When germanium dioxide (R32) is calculated with DFT-r2SCAN, the main component Vzz of the EFG tensor at Ge is 2.77 ×10²¹ V/m², the asymmetry parameter η of the Ge EFG tensor is 0.15, the Ge quadrupolar coupling magnitude is 13.1 MHz and the frequency of the uppermost Ge NQR line is 2.18 MHz.

When BaPd2SnP (P4/nmm) is calculated with DFT-r2SCAN, the main component Vzz of the EFG tensor at Ba is 3.62 ×10²¹ V/m², the asymmetry parameter η of the Ba EFG tensor is 0.00, the Ba quadrupolar coupling magnitude is 20.6 MHz, the frequency of the uppermost Ba NQR line is 10.3 MHz, the main component Vzz of the EFG tensor at Sn is -15.5 ×10²¹ V/m² and the asymmetry parameter η of the Sn EFG tensor is 0.00.